Simulation summary

YNiSn (P-62m, no. 189)
functional: DFT (r2SCAN)
formation energy: -0.68 eV/atom

CrAlB (Cmcm)
functional: DFT (r2SCAN)
formation energy: -0.33 eV/atom